Simulation summary

At the r2SCAN ΔSCF on r2SCAN+rVV10 geometries level, a surface Mo atom (bonded to O and 10 Mo, and to N of the adsorbate; 1.1 Å below the adsorbate-free surface's top heavy atom; one of 2 alike) beside intact adsorbed NH2 on 0.5 ML O(3-fold hollow)/Mo(110)-(2×1) (at a coverage of 0.89/nm²) shows a core-level Mo 3d5/2 binding energy (from the Fermi level, calibrated to one measured line) of 228.14 eV, a core-level Mo 3d5/2 binding-energy shift (relative to the substrate's own line) of 0.25 eV, an initial-state part of the Mo 3d5/2 shift (relative to the substrate's own line) of 0.35 eV and a final-state (screening) part of the Mo 3d5/2 shift (relative to the substrate's own line) of -0.10 eV.